Calculated properties

transfer of H from adsorbed Mo(N(CH3)2)4 to the surface, giving Mo(CH3NCH2)(N(CH3)2)3* and H*, on Mo(110) carrying 9.1 NH per nm², surface cell area 1.75 nm² / harmonic transition-state theory on r2SCAN+rVV10//rev-vdW-DF2 (remark: the same calculation in rev-vdW-DF2 missed its lab check on clean surfaces' barriers; the layer has a lower arrangement that the search missed; the layer rearranges into a higher form than its reference, and a lower one may exist; may be too fast, as any rise to the separated fragments isn't counted) / decadic logarithm of the reactive sticking coefficient at 300 °C in the absence of blocking by the layer -0.1
transfer of one hydrogen atom from HCOOH* to the surface, leaving HCOO*, on Ru(0001) initially covered with 1.9 Cp rings/nm², surface cell area 1.59 nm² / harmonic transition-state theory on r2SCAN+rVV10//rev-vdW-DF2 (remark: the same calculation in rev-vdW-DF2 missed its lab check on clean surfaces' barriers; any barrier to entering the layer is left out) / decadic logarithm of the reactive sticking coefficient at 300 °C in the absence of blocking by the layer 0.0
elementary reaction SiH2Cl2* → SiHCl2* + H* on the Si-terminated (111) surface of C54-phase TiSi2 at a preadsorbed I coverage of 5.9 nm⁻², surface cell area 1.36 nm² / harmonic transition-state theory on r2SCAN+rVV10//rev-vdW-DF2 (remark: the same calculation in rev-vdW-DF2 missed its lab check on clean surfaces' barriers; the layer has a lower arrangement that the search missed; the surface itself rearranges; counts from the reactant's rearranged layer; the top may be too high, as its layer is in a higher form than the reactant's) / decadic logarithm of the reactive sticking coefficient at 300 °C in the absence of blocking by the layer -10.2
the reaction HCOOH* → HCO* + OH* on Rh(111) precovered with 3.0 PF3 per nm², 1.01 nm² cell / harmonic transition-state theory on r2SCAN+rVV10//rev-vdW-DF2 (remark: the same calculation in rev-vdW-DF2 missed its lab check on clean surfaces' barriers; the barrier may be too high, as the path starts above the reactants' lowest state; any barrier to entering the layer is left out; the slab's lower magnetic state isn't used) / decadic logarithm of the reactive sticking coefficient at 300 °C in the absence of blocking by the layer -0.3
reaction Ir(EtCp)(chd)* → Ir(EtCp)* + chd* on Ir(211) precovered with 7.7 CO per nm², 1.82 nm² cell, chd: 1,3-cyclohexadiene / harmonic transition-state theory on r2SCAN+rVV10//rev-vdW-DF2 (remark: the same calculation in rev-vdW-DF2 missed its lab check on clean surfaces' barriers; the barrier may be far too high, as the path may not begin at the reactant's lowest pose; the saddle has no imaginary mode on a rigid slab; may be too fast, as any rise to the separated fragments isn't counted) / decadic logarithm of the reactive sticking coefficient at 300 °C in the absence of blocking by the layer 0.0
reaction Ru(dmbd)(CO)3* → Ru(dmbd)(CO)2* + CO* on Al-terminated RuAl(100) precovered with 1.2 dmbd per nm², 1.61 nm² cell, dmbd: 2,3-dimethylbutadiene / harmonic transition-state theory on rev-vdW-DF2 (remark: this method missed its lab check on clean surfaces' barriers; the barrier may be far too high, as the path may not begin at the reactant's lowest pose; the saddle has no imaginary mode on a rigid slab; any barrier to entering the layer is left out; may be too fast, as any rise to the separated fragments isn't counted) / decadic logarithm of the reactive sticking coefficient at 300 °C in the absence of blocking by the layer -4.1
the reaction WBr5* → WBr4* + Br* on Si-terminated tetragonal WSi2(112) precovered with 3.2 N(CH3)2 per nm², 1.24 nm² cell / harmonic transition-state theory on RPBE//rev-vdW-DF2 (remark: the barrier may be too high, as the path starts above the reactants' lowest state; the surface itself rearranges; the layer rearranges into a higher form than its reference, and a lower one may exist; may be too fast, as any rise to the separated fragments isn't counted) / decadic logarithm of the reactive sticking coefficient at 300 °C in the absence of blocking by the layer -26.5
HCl* → Cl* + H* on CoSi2(111), Si termination, N precoverage 5.4 nm⁻², surface cell area 1.12 nm² / harmonic transition-state theory on optB88-vdW//rev-vdW-DF2 (remark: the same calculation in rev-vdW-DF2 missed its lab check on clean surfaces' barriers; the surface itself rearranges; counts from the reactant's rearranged layer; may include a further rebuilding of the surface; the layer is metastable) / decadic logarithm of the reactive sticking coefficient at 300 °C in the absence of blocking by the layer -1.1
the reaction Si2Cl6* → SiCl2SiCl3* + Cl* on Si-terminated NbSi2(10-12) precovered with 5.2 Br per nm², 1.53 nm² cell / harmonic transition-state theory on optB88-vdW//rev-vdW-DF2 (remark: the same calculation in rev-vdW-DF2 missed its lab check on clean surfaces' barriers; DFT didn't follow the whole path; may be too fast, as any rise to the separated fragments isn't counted) / decadic logarithm of the reactive sticking coefficient at 300 °C in the absence of blocking by the layer -7.3
SiH3Cl(ad) → SiH3(ad) + Cl(ad) on Ni/Si-terminated NiSi(111) precovered with PF3 at 2.6 × 10¹⁴ cm⁻², surface cell area 1.16 nm² / harmonic transition-state theory on r2SCAN+rVV10//rev-vdW-DF2 (remark: the same calculation in rev-vdW-DF2 missed its lab check on clean surfaces' barriers; any barrier to entering the layer is left out) / decadic logarithm of the reactive sticking coefficient at 300 °C in the absence of blocking by the layer -5.6
surface reaction SiHCl3* → SiCl3* + H* on the (100) face of δ-Ni2Si (lattice axes ordered b < a < c) with Ni termination and 22.9 preadsorbed Ni per nm², surface cell area 1.05 nm² / harmonic transition-state theory on r2SCAN+rVV10//rev-vdW-DF2 (remark: the same calculation in rev-vdW-DF2 missed its lab check on clean surfaces' barriers; may include the slab's own magnetism; the saddle is mainly another motion than the bond's breaking; may be too fast, as any rise to the separated fragments isn't counted) / log10 of the fraction of gas-phase collisions with the surface that lead to reaction at 300 °C 0.0
the reaction Ni(iPr-amd)2* → Ni(CH3CH(CH3)NC(CH3)NC(CH3)CH3)(iPr-amd)* + H* on Al/Ni-terminated NiAl(110) precovered with 8.5 H per nm², 1.64 nm² cell, iPr-amd: N,N'-diisopropylacetamidinate / harmonic transition-state theory on RPBE//rev-vdW-DF2 (remark: the barrier may be far too high, as the path may not begin at the reactant's lowest pose; the surface itself rearranges; any barrier to entering the layer is left out; may be too fast, as any rise to the separated fragments isn't counted) / decadic logarithm of the reactive sticking coefficient at 300 °C in the absence of blocking by the layer -26.9
dissociation of adsorbed RhCl(CO)2 into adsorbed RhCl(CO) and CO on mixed Al/Rh-terminated RhAl(110) precovered with 15.8 aluminum atoms per nm², surface cell area 1.01 nm² / harmonic transition-state theory on optB88-vdW//rev-vdW-DF2 (remark: the same calculation in rev-vdW-DF2 missed its lab check on clean surfaces' barriers; the barrier may be far too high, as the path may not begin at the reactant's lowest pose; the saddle has no imaginary mode on a rigid slab; the surface itself rearranges; may be too fast, as any rise to the separated fragments isn't counted) / log10 of the fraction of gas-phase collisions with the surface that lead to reaction at 300 °C 0.0
elementary step AlI3* → AlI2* + I* on Al3Ta(110) (Al termination) with CH3O pre-adsorbed at 8.6 per nm², surface cell area 1.4 nm² / harmonic transition-state theory on RPBE//rev-vdW-DF2 (remark: the layer has a lower arrangement that the search missed; the surface itself rearranges; only an estimate, as no saddle converged; may be too fast, as any rise to the separated fragments isn't counted) / decadic logarithm of the reactive sticking coefficient at 300 °C in the absence of blocking by the layer -20.7
dissociation Si3H8* → SiH3SiHSiH3* + H* on the mixed Ru/Si-terminated RuSi(110) surface (CsCl structure) precovered with 6.2 CO per nm², surface cell area 0.97 nm² / harmonic transition-state theory on optB88-vdW//rev-vdW-DF2 (remark: the same calculation in rev-vdW-DF2 missed its lab check on clean surfaces' barriers; the barrier may be too high, as the path starts above the reactants' lowest state) / decadic logarithm of the reactive sticking coefficient at 300 °C in the absence of blocking by the layer -2.8
SiH3CH3(ads) → SiH2CH3(ads) + H(ads) on MoSi2(112) (tetragonal, Si termination, O precoverage 12.1 nm⁻²), surface cell area 1.24 nm² / harmonic transition-state theory on RPBE//rev-vdW-DF2 (remark: the layer has a lower arrangement that the search missed; the surface itself rearranges; may include a further rebuilding of the surface) / decadic logarithm of the reactive sticking coefficient at 300 °C in the absence of blocking by the layer -15.6